DFT results

When Zn3Te2Se (space group Immm) is calculated with vdW-DF2, the frequency of the lowest Γ-point optical mode (negative values denote imaginary frequencies) is -78.53 cm^-1.